{"formula": "a-In-Zn-O (cation ratio In:Zn = 2:1)", "case": "In atom (bonded to 6 O at 2.11 to 2.51 Å), pristine structure from quench run 7", "xc": "HSE06 on r2SCAN geometries", "remark": "such values missed their lab check, which had only other elements; a learned potential made the glass; the sign means little, as η is near 1", "quadrupole coupling constant C_Q of ¹¹⁵In [MHz]": 158}